DFT results

formula; symmetry; case; method; remark; result
ScIr2Cd; Fm-3m, cubic; -; PET-OMat-S (machine-learned potential); without LO-TO splitting; maximum zone-center phonon frequency (no LO-TO splitting) 216 cm-1
Co3PtCu3; R3m, rhombohedral; -; r2SCAN; -; total magnetic moment per atom 0.81 μ_B/atom
Hf2VTe6; C2/m; -; HSEsol; -; theoretical bandgap 0.00 eV
spinel Ni2GeO4; -; at 7.5 gigapascals; AM05; -; total magnetic moment per atom 0.57 μ_B/atom
TaV2Mo3; I4/mmm, tetragonal; -; optB88-vdW; doubtful: it includes the strain energy of another functional's geometry; formation energy -0.12 eV/atom
CrCo3; Pmmm, orthorhombic; -; MACE-MPA-0 (machine-learned potential); without LO-TO splitting; maximum zone-center phonon frequency (no LO-TO splitting) 213 cm-1
PdCuSn4; P4/mmm, tetragonal; -; r2SCAN; -; cell volume per atom 22.4 Å^3/atom
NiFe3O6; Cmmm, orthorhombic; -; r2SCAN; -; "density of electronic states g(E) within roughly 0.2 eV on either side of the Fermi level 0.177 states/eV per atom; spin polarisation in the vicinity of the Fermi level -32.92 %; maximum spin magnetic moment on a single atom 3.911 μB"